Simulation summary

With transition-state theory on optB88-vdW//r²SCAN+rVV10, we obtain for the reaction MoO2Cl2 → MoO2Cl* + Cl* on bare (0001) face of ruthenium (1.01 nm² cell, gas at 10 Pa) (remark: r2SCAN+rVV10 missed its lab check on sticking probabilities; an upper limit; no saddle was found; the adsorbed molecule has a nearly broken bond) a log10 of the net rate per site in s⁻¹ at 150 °C, ignoring competing reactions of 4.3, a log10 of the net rate per site in s⁻¹ at 250 °C, ignoring competing reactions of 4.2, a log10 of the net rate per site in s⁻¹ at 350 °C, ignoring competing reactions of 4.2 and a log10 of the net rate per site in s⁻¹ at 450 °C, ignoring competing reactions of 4.1.

With transition-state theory on optB88-vdW//r²SCAN+rVV10, we obtain for the reaction N-H* + Hf(NMe2)4 → N-Hf(NMe2)3* + HNMe2 (Hf(NMe2)4 = tetrakis(dimethylamido)hafnium) at a full inhibitor layer of CF3COOH (bound by CF3COOH + NH2* → C2O2F3* + NH3; 3.4 per nm²), less one molecule per cell, on a-Si3N4 slab terminated by NH2 (4.3 nm⁻²) and NH (4.3 nm⁻²) (1.16 nm² cell, gas at 10 Pa) (remark: not checked against measurements; its edge-sharing tetrahedra may be unusually reactive; one patch of a glass that a learned potential made; the slab has a lower form; with estimated vibrations) a log10 of the net rate per site in s⁻¹ at 150 °C, ignoring competing reactions of -2.8, a log10 of the net rate per site in s⁻¹ at 250 °C, ignoring competing reactions of -3.4 and a log10 of the net rate per site in s⁻¹ at 350 °C, ignoring competing reactions of -3.8.

Calculations on the reaction O-H* + Ru(tmm)(CO)3 → O-Ru(CO)3(tmm·H)* (Ru(tmm)(CO)3 = tricarbonyl(trimethylenemethane)ruthenium) at a full inhibitor layer of pivalic acid (bound by tBuCOOH + OH* → C5H9O2* + H2O; 2.8 per nm²) on amorphous SiO2 with 4.1 OH per nm² (1.45 nm² cell, gas at 10 Pa) with transition-state theory on ωB97M-V//r²SCAN+rVV10 (remark: not checked against measurements; one patch of a glass that a learned potential made; the product can fall back, so it assumes a further step that takes 1 s; the slab has a lower form; with estimated vibrations) yield a log10 of the net rate per site in s⁻¹ at 150 °C, ignoring competing reactions of -21.4, a log10 of the net rate per site in s⁻¹ at 250 °C, ignoring competing reactions of -17.8 and a log10 of the net rate per site in s⁻¹ at 350 °C, ignoring competing reactions of -16.7.

With transition-state theory on rev-vdW-DF2//r²SCAN+rVV10, we obtain for the reaction C3H9OSi* + H2O → C3H10OSi + OH* at a full inhibitor layer of (dimethylamino)trimethylsilane (bound by SiMe3(NMe2) + H* → SiC3H9* + C2H7N; 3.4 per nm²) on amorphous TiO2 with 4.1 OH per nm² (1.46 nm² cell, gas at 10 Pa) (remark: r2SCAN+rVV10 missed its lab check on layers' densities and losses; one patch of a glass that a learned potential made) a log10 of the net rate per site in s⁻¹ at 150 °C, ignoring competing reactions of -3.6, a log10 of the net rate per site in s⁻¹ at 250 °C, ignoring competing reactions of -2.7, a log10 of the net rate per site in s⁻¹ at 350 °C, ignoring competing reactions of -2.2 and a log10 of the net rate per site in s⁻¹ at 450 °C, ignoring competing reactions of -1.7.

With transition-state theory on r²SCAN+rVV10, we obtain for the reaction phenol → C6H5O* + H* (by C-H scission, on the surface's metal atoms) on pristine TiN(100) (1.16 nm² cell, gas at 10 Pa) (remark: this method missed its lab check on sticking probabilities; assumes that the H is carried off; with estimated vibrations) a log10 of the net rate per site in s⁻¹ at 150 °C, ignoring competing reactions of -4.1, a log10 of the net rate per site in s⁻¹ at 250 °C, ignoring competing reactions of -3.4, a log10 of the net rate per site in s⁻¹ at 350 °C, ignoring competing reactions of -2.9 and a log10 of the net rate per site in s⁻¹ at 450 °C, ignoring competing reactions of -2.6.

Calculations on the reaction Mo(C6H6)2 → C12H11Mo* + H* (by C-H scission) at a full inhibitor layer of acetic acid (bound by AcOH → C2H3O2* + ½ H2; 7.4 per nm²) on bare (110) face of tungsten (1.48 nm² cell, gas at 10 Pa) with transition-state theory on optB88-vdW//r²SCAN+rVV10 (remark: not checked against measurements; a structure isn't fully relaxed; from a constrained structure, not a true saddle; the final products' energy is unknown; the inhibitors move aside, over an unknown barrier; with estimated vibrations) yield a log10 of the net rate per site in s⁻¹ at 150 °C, ignoring competing reactions of -75.7, a log10 of the net rate per site in s⁻¹ at 250 °C, ignoring competing reactions of -61.3 and a log10 of the net rate per site in s⁻¹ at 350 °C, ignoring competing reactions of -51.6.

With transition-state theory on ωB97M-V//r²SCAN+rVV10, we obtain for the reaction O-H* + AsH3 → O-AsH2* + H2 on amorphous Al2O3 with 7.2 OH/nm² (1.11 nm² cell, gas at 10 Pa) (remark: r2SCAN+rVV10 missed its lab check on sticking probabilities; a lower path may exist; a product has no bond to the surface, and might desorb; includes a surface proton's move; one patch of a glass that a learned potential made; the slab has a lower form) a log10 of the net rate per site in s⁻¹ at 150 °C, ignoring competing reactions of -20.6, a log10 of the net rate per site in s⁻¹ at 250 °C, ignoring competing reactions of -16.6, a log10 of the net rate per site in s⁻¹ at 350 °C, ignoring competing reactions of -13.9 and a log10 of the net rate per site in s⁻¹ at 450 °C, ignoring competing reactions of -11.9.

Calculations on the reaction Ru(tmm)(CO)3 → C7H5O3Ru* + H* (by C-H scission; Ru(tmm)(CO)3 = tricarbonyl(trimethylenemethane)ruthenium) at a full inhibitor layer of bis(dimethylamino)dimethylsilane (bound by SiMe2(NMe2)2 → SiC6H17N2* + ½ H2; 2.0 per nm²) on bare (110) face of molybdenum (1.54 nm² cell, gas at 10 Pa) with transition-state theory on r²SCAN+rVV10 (remark: not checked against measurements; an unconfirmed saddle; assumes that the H is carried off; the inhibitors move aside, over an unknown barrier; with estimated vibrations) yield a log10 of the net rate per site in s⁻¹ at 150 °C, ignoring competing reactions of 4.2, a log10 of the net rate per site in s⁻¹ at 250 °C, ignoring competing reactions of 4.1 and a log10 of the net rate per site in s⁻¹ at 350 °C, ignoring competing reactions of 3.5.

Calculations on the reaction RuO4 → RuO3* + O* at a full inhibitor layer of 1,3-dimethylimidazol-2-ylidene (bound by IMe → C5H7N2* + ½ H2; 3.4 per nm²) on bare (111) face of copper (1.48 nm² cell, gas at 10 Pa) with transition-state theory on r²SCAN+rVV10 (remark: not checked against measurements; the inhibitors move aside, over an unknown barrier; the product can fall back, so it assumes a further step that takes 1 s; with estimated vibrations) yield a log10 of the net rate per site in s⁻¹ at 150 °C, ignoring competing reactions of -2.1, a log10 of the net rate per site in s⁻¹ at 250 °C, ignoring competing reactions of -1.6 and a log10 of the net rate per site in s⁻¹ at 350 °C, ignoring competing reactions of -1.2.

Calculations on the reaction MoOF4 → MoOF3* + F* on wurtzite CoO(0001) with 5.7 bridging OH per nm² (a model of native cobalt oxide) (1.40 nm² cell, gas at 10 Pa) with transition-state theory on optB88-vdW//r²SCAN+rVV10 (remark: r2SCAN+rVV10 missed its lab check on sticking probabilities; a higher saddle may lie on the way; includes a rearrangement of the surface; other bonds change too; the product can fall back, so it assumes a further step that takes 1 s; this method nearly closes the oxide's gap) yield a log10 of the net rate per site in s⁻¹ at 150 °C, ignoring competing reactions of -1.2, a log10 of the net rate per site in s⁻¹ at 250 °C, ignoring competing reactions of -0.9, a log10 of the net rate per site in s⁻¹ at 350 °C, ignoring competing reactions of -0.6 and a log10 of the net rate per site in s⁻¹ at 450 °C, ignoring competing reactions of -0.5.

With transition-state theory on r²SCAN+rVV10, we obtain for the reaction O-H* + butanal → O-(butanal·H)* on amorphous HfO2 with 6.7 OH per nm² (1.19 nm² cell, gas at 10 Pa) (remark: this method missed its lab check on sticking probabilities; includes a surface proton's move; one patch of a glass that a learned potential made; other bonds change too; the product can fall back, so it assumes a further step that takes 1 s; with estimated vibrations) a log10 of the net rate per site in s⁻¹ at 150 °C, ignoring competing reactions of -6.0, a log10 of the net rate per site in s⁻¹ at 250 °C, ignoring competing reactions of -7.2, a log10 of the net rate per site in s⁻¹ at 350 °C, ignoring competing reactions of -8.2 and a log10 of the net rate per site in s⁻¹ at 450 °C, ignoring competing reactions of -9.0.

With transition-state theory on optB88-vdW//r²SCAN+rVV10, we obtain for the reaction Si-H* + HfCp2Me2 → Si-Hf(C5H5)2Me* + CH4 (HfCp2Me2 = bis(cyclopentadienyl)dimethylhafnium) on silicon (100) surface, 2×1 dimer reconstruction, with one hydrogen atom on each dimer atom (1.18 nm² cell, gas at 10 Pa) (remark: r2SCAN+rVV10 missed its lab check on sticking probabilities) a log10 of the net rate per site in s⁻¹ at 150 °C, ignoring competing reactions of -6.4, a log10 of the net rate per site in s⁻¹ at 250 °C, ignoring competing reactions of -5.6, a log10 of the net rate per site in s⁻¹ at 350 °C, ignoring competing reactions of -5.1 and a log10 of the net rate per site in s⁻¹ at 450 °C, ignoring competing reactions of -4.7.

With transition-state theory on rev-vdW-DF2//r²SCAN+rVV10, we obtain for the reaction Ru(tmm)(CO)3 → C7H5O3Ru* + H* (by C-H scission; Ru(tmm)(CO)3 = tricarbonyl(trimethylenemethane)ruthenium) at a full inhibitor layer of butanethiol (bound by BuSH → C4H9S* + ½ H2; 5.4 per nm²) on bare (111) face of platinum (1.67 nm² cell, gas at 10 Pa) (remark: not checked against measurements; a surface atom is drawn up, over an unknown barrier; from a constrained structure, not a true saddle; the final products' energy is unknown; with estimated vibrations) a log10 of the net rate per site in s⁻¹ at 150 °C, ignoring competing reactions of -51.5, a log10 of the net rate per site in s⁻¹ at 250 °C, ignoring competing reactions of -42.0 and a log10 of the net rate per site in s⁻¹ at 350 °C, ignoring competing reactions of -35.5.

With transition-state theory on optB88-vdW//r²SCAN+rVV10, we obtain for the reaction N-H* + MoOCl4 → N-MoOCl3* + HCl on a-Si2N2O surface with 1.7 NH2 nm⁻², 3.4 OH nm⁻² and 3.4 NH nm⁻² (1.18 nm² cell, gas at 10 Pa) (remark: r2SCAN+rVV10 missed its lab check on sticking probabilities; a lower path may exist; its edge-sharing tetrahedra may be unusually reactive; one patch of a glass that a learned potential made; other bonds change too; the slab has a lower form; with estimated vibrations) a log10 of the net rate per site in s⁻¹ at 150 °C, ignoring competing reactions of 1.5, a log10 of the net rate per site in s⁻¹ at 250 °C, ignoring competing reactions of 1.2, a log10 of the net rate per site in s⁻¹ at 350 °C, ignoring competing reactions of 0.7 and a log10 of the net rate per site in s⁻¹ at 450 °C, ignoring competing reactions of 0.4.